With PBEsol, we obtain for MoCo2PtSi5 (space group Cm) (using the MoCo2NiSi5 cell parameters) a density of states within about 0.2 eV of the Fermi level of 0.089 states/eV per atom.

Calculations on LiBrF6 (space group R-3m) with RPA@r²SCAN (remark: doubtful: it includes the strain energy of another functional's geometry) yield an energy of formation of -1.13 eV/atom.

With PBEsol+DMFT, we obtain for Pd4Ag2Au (space group Immm) a largest lasting moment of a d shell in the paramagnet of 0.053 μB, a largest instantaneous moment of a d shell of 0.632 μB and a mass enhancement of the quasiparticles of 1.087.

Calculations on FeMnAl2 (space group P4/mmm) with RPA@PBEsol (remark: doubtful: it includes the strain energy of another functional's geometry) yield an energy of formation of -0.25 eV/atom.

With r2SCAN, we obtain for CH4N2Se (space group Pmc21) ([100]–[001] shear strain: +3.6%) a hole mass (harmonic mean over directions) of 1.193 m_e.

With PET-OMat-S (machine-learned potential), we obtain for YReNi4 (space group F-43m) (remark: without LO-TO splitting) a top optical phonon of 336 cm-1.

Calculations on Cd6S2SeTe3 (space group Cm) with PET-OMAD-S+D3(BJ) (machine-learned potential) yield a volume of 28.7 Å³/atom.

Calculations on Rb2ScSbTe4 (space group P2/m) with HSE06 yield a calculated smallest direct gap of 1.664 eV.

Calculations on cesium hexafluoronickelate(IV) (space group Fm-3m) with LDA yield a volume of 17.1 Å³/atom.

With r2SCAN, we obtain for BaCo3Ni2 (space group P6/mmm) (remark: without LO-TO splitting) a top optical phonon of 250 cm-1.

With SevenNet-0 (machine-learned potential), we obtain for BaSrCuO2F2 (space group Cmcm) a volume of 16.2 Å³/atom.

Calculations on Ti3Ni (space group Pm-3n) with HSE06 yield a calculated band gap of 0.00 eV.

With MACE-MPA-0 (machine-learned potential), we obtain for ZrPtGe2 (space group P4/nmm) a volume of 17.7 Å³/atom.

Calculations on indium antimonide (space group Pmna) (-3% [001] uniaxial strain) with PET-MAD-S 1.6 (machine-learned potential) yield an energy relative to the unstrained cell of 6.270 meV/atom and a uniaxial stress, positive in tension of -2.526 GPa.

Calculations on Ti5W3C2N2 (space group C2) with PET-OMat-S (machine-learned potential) yield an energy of formation of -0.70 eV/atom.

Calculations on Ru2CoNi2Al3 (space group R3m) (+2% [1-100] uniaxial strain) with HSEsol (remark: doubtful: the cells may be in different spin or electronic states, so their differences needn't come from the stated change) yield a density of states within about 0.2 eV of the Fermi level of 0.260 states/eV per atom, a spin polarisation near the Fermi level of -12.22 % and a largest spin moment on one atom of 2.347 μB.

With PBEsol, we obtain for LaAuO3 (space group Pm-3m) a bulk modulus of 170 GPa.

Calculations on ZrAlNi6 (space group P4/mmm) with PBEsol+DMFT yield a largest lasting moment of a d shell in the paramagnet of 0.091 μB, a largest instantaneous moment of a d shell of 1.001 μB and a mass enhancement of the quasiparticles of 1.481.

With PBEsol, we obtain for SrBiFeNbO6 (space group R3) ((0001)-plane biaxial strain: -0.75%) a net moment of 0.40 μB/atom.

Calculations on Rb2SnH5F (space group I4mm) (+2.25% [100] uniaxial strain) with PBEsol+D3(BJ) yield a calculated band gap of 1.78 eV.

With HSE06, we obtain for dimolybdenum nitride (space group P42/mnm) (using the V2N cell parameters) a calculated band gap of 0.00 eV. When unstrained Mo2N (phase not stated) is measured, the band gap is 0 eV (a metal, no gap).

With PET-MAD-S 1.6 (machine-learned potential), we obtain for Cd5S2SeTe2 (space group I4mm) an elastic constant C44 of 16.78 GPa, a Poisson's ratio (Hill average) of 0.319, a longitudinal speed of sound in a polycrystal of 3.457 km/s, a transverse speed of sound in a polycrystal of 1.781 km/s and an elastic Debye temperature of 201.3 K.

With PBEsol, we obtain for Fe3As (space group P63/mmc) (ferromagnetic alignment) a net moment of 1.50 μB/atom.

With MS0, we obtain for Pb4SbAsBr2 (space group I-4m2) ((001)-plane biaxial strain: +4.5%) a volume of 34.6 Å³/atom.